Simulation summary

KAgHN (R3m) by DFT-r2SCAN (remark: doubtful: it includes the strain energy of another functional's geometry) → enthalpy of mixing ΔH_mix from the R3m end members K2HN and Ag2HN -98.33 meV per atom